First-principles data

[r2SCAN] orthorhombic Ba3Ag2Zn3 (space group No. 63): colour CIELAB (L*) = 84, colour CIELAB (a*) = 1, colour CIELAB (b*) = 5, colour CIELAB (C*) = 5
[r2SCAN] tetragonal Ba2Zn4SnGe3 (space group No. 115): mean Bader basin volume (Ba) = 25.9 Å³, mean Bader basin volume (Zn) = 17.4 Å³, mean Bader basin volume (Sn) = 27.4 Å³, mean Bader basin volume (Ge) = 25.4 Å³
[r2SCAN] tetragonal MgGa (space group No. 88): plasma frequency = 4.96 eV, rms Fermi velocity = 7.89 ×10⁵ m/s, resistivity times mean free path = 16.9 ×10⁻¹⁶ Ω m², lowest plasma frequency = 4.03 eV, highest plasma frequency = 5.36 eV, resistivity times mean free path along best axis = 14.6 ×10⁻¹⁶ Ω m²
[r2SCAN+rVV10] triclinic IrTe7Cl7 (space group No. 2): electrons per atom (filled shells, Ir 5d) = 8.1, band centre from the valence band top (filled shells, Ir 5d) = -2.53 eV, electrons per atom (filled shells, Te 5s) = 1.9, band centre from the valence band top (filled shells, Te 5s) = -10.98 eV, electrons per atom (filled shells, Te 5p) = 3.6, band centre from the valence band top (filled shells, Te 5p) = -3.29 eV
[r2SCAN shifted to the HSE06 gap] tetragonal MgSnN2 (space group No. 122): computed onset above band gap = 0.01 eV, onset of direct absorption at 10 per μm = 3.04 eV, direct absorption at 589 nm = 0.00 per μm, efficiency of an ideal solar cell 0.5 μm thick by direct absorption = 18.5 %
[r2SCAN] BaMg2V2O8 (space group I41/acd): bulk modulus = 93 GPa
[r2SCAN] monoclinic Ca2Ir2ZnIn3 (space group No. 8): interband ε2 (3 eV) = 13, interband ε2 (5 eV) = 5.0
[r2SCAN] orthorhombic MgRh2Ga5 (space group No. 71): absorption of a small sphere in water (400 to 700 nm) = 15 μm²/μm³, absorption of a small sphere in water (700 to 1350 nm) = 4.6 μm²/μm³
[r2SCAN+U] monoclinic CrNbO4 (space group No. 12): largest spin moment within a sphere = 2.38 μB
[r2SCAN] Zr3Rh2CuAl3 (space group P-62m): mean interband ε2 from 800 to 2500 nm = 36
[r2SCAN] tetragonal NaPdH2 (space group No. 123): electrons per atom (filled shells, Pd 4d) = 9.4, band centre from the Fermi level (filled shells, Pd 4d) = -3.02 eV, electrons per atom (filled shells, H 1s) = 1.3, band centre from the Fermi level (filled shells, H 1s) = -5.54 eV
[r2SCAN] CaPdAuSi2 (space group I-4m2): states at the Fermi level per eV per atom of its element (Ca 3d) = 0.34, states at the Fermi level per eV per atom of its element (Pd 4d) = 0.30, states at the Fermi level per eV per atom of its element (Au 5d) = 0.14, states at the Fermi level per eV per atom of its element (Si 3p) = 0.42
[r2SCAN] Nd6PuO12 (space group R-3): sizes of spin moments without 4f moments (with spin-orbit coupling, Pu) = 1.92 μB, net spin moment without 4f moments (with spin-orbit coupling) = 1.87 μB per formula unit
[r2SCAN] hexagonal SrNiPt (space group No. 194): mean Bader charge (Sr) = 1.41 e, mean Bader charge (Ni) = -0.21 e, mean Bader charge (Pt) = -1.20 e
[r2SCAN] Hf3SiC2 (space group P63/mmc): elastic constant (C11) = 362 GPa, elastic constant (C12) = 93.0 GPa, elastic constant (C13) = 112 GPa, elastic constant (C33) = 348 GPa, elastic constant (C44) = 152 GPa
[r2SCAN+rVV10] rhombohedral Mn4SnTe8 (space group No. 166): computed band gap = 0.00 eV